First-principles data

formula	case	theory	remark	stacking energy ΔE_stack relative to the AbC AcB registry [meV per unit cell]	interlayer spacing d (between the facing atomic planes) [Å]	electrostatic potential of the top vacuum region relative to the bottom one [mV]
SnS2 monolayer capped by ZrSSe (Se-Zr-S from the bottom), with the cap layer shifted 5/6 of the long in-plane cell diagonal from AbC CbA stacking	ABC notation read from the bottom, anion planes capitalized, common strained lattice, AbC AcB reached at 1/3	r²SCAN+rVV10	not checked against measurements	39.25	3.457	-24.0